Calculated properties

| crystal | symmetry | system | functional | remark | E_f [eV atom⁻¹] |
|---|---|---|---|---|---|
| trigonal InBP2 | P3m1 | - | r2SCAN meta-GGA | - | 0.08 |
| Hf4AuZn | C2/m | - | PET-OMat-S (machine-learned potential) | - | -0.32 |
| tetragonal BaMg2Sb2 | P4/nmm | - | DFT (PBEsol) | - | -0.62 |
| Ga6Te3SeS2 | - | sheet | PBE+D4 | doubtful: it includes the strain energy of another functional's geometry | -0.36 |